Calculated properties

crystal  space group  method  result
LiBe4AlN4  P2/m  HSE  calculated min. direct gap 6.07 eV
Cs2CuSbBr6  P3m1  HSEsol  ΔHf -1.15 eV per atom
BaBePH  P3m1, trigonal  derived from diffusion Monte Carlo on cohesion (with LDA's fixed nodes, against r2SCAN)  cohesive-energy reduction from diffusion quantum Monte Carlo 0.17 eV per atom
UHf₂Mo₂  R3̄m, rhombohedral  GGA-PBE  crystal density 13.43 g/cm3; energy relative to competing phases 197 meV/atom; energy of cohesion 6.24 eV per atom; DOS(EF) 1.30 per eV per atom
K₅Ni₂F₁₂  R3m, rhombohedral  r2SCAN+U  ΔHf -2.50 eV per atom
NaLaCu2P2  P63/mmc  r²SCAN  crystal density 5.08 g/cm3; energy relative to competing phases 14 meV/atom; energy of cohesion 4.08 eV per atom; DOS(EF) 0.14 per eV per atom
Cu3CdTi4O12  Im-3  r²SCAN  ΔHf -2.33 eV per atom
BaPdH₆  R3̄m, rhombohedral  r²SCAN  crystal density 4.29 g/cm3; energy relative to competing phases 77 meV/atom; energy of cohesion 2.79 eV per atom